First-principles data

LDA run on Pb4C3Ge (Pmm2, orthorhombic) finished: density of states N(E) averaged over approximately EF ± 0.2 eV = 0.459 states/eV per atom